Simulation summary

Compound & Case & Theory & Remark & Result \\
\hline
the reaction BH2OC(CH3)(CHC(CH3)(O))* → acac* + BH2* on Rh(211) & acac: acetylacetonate & r2SCAN+rVV10//rev-vdW-DF2 & the same calculation in rev-vdW-DF2 missed its lab check; a lower, chelated state may have been missed; the slab's lower magnetic state isn't used & activation barrier relative to the adsorbed reactant 0.91 eV \\
reaction Mo(CH2CHCH2)Cp(CO)2* → Mo(cyclo[CCHCHCHCH])(CH2CHCH2)(CO)2* + H* on Mo(321) precovered with 10.8 H per nm² & 1.67 nm² cell & optB88-vdW//rev-vdW-DF2 & the same calculation in rev-vdW-DF2 missed its lab check on clean surfaces' barriers; an adsorbate's ring lies on the surface, and has nearly left its metal; the barrier may be too high, as the path starts above the reactants' lowest state; the barrier may be too low, as DFT didn't follow the whole path & activation barrier relative to the adsorbed reactant 0.70 eV \\
the reaction SiH3Br* → SiH3* + Br* on Si/Ti-terminated C54-TiSi2(131) (axes a < b < c) & - & optB88-vdW//rev-vdW-DF2 & the same calculation in rev-vdW-DF2 missed its lab check; the saddle has no imaginary mode on a rigid slab; it probably has a faster way to split; the saddle is mainly another motion than the bond's breaking & activation barrier relative to the adsorbed reactant 0.45 eV; E$_{TS}$ relative to the gas-phase reactant -1.16 eV \\
the reaction Ru(acac)2(CO)2* → Ru(CH3C(O)CHC(CH2)O)(acac)(CO)2* + H* on Ru(10-15) precovered with 5.9 CO per nm² & 1.69 nm² cell, acac: acetylacetonate & RPBE//rev-vdW-DF2 & the reactant is unbound in this method, so this means little & activation barrier relative to the adsorbed reactant 1.27 eV \\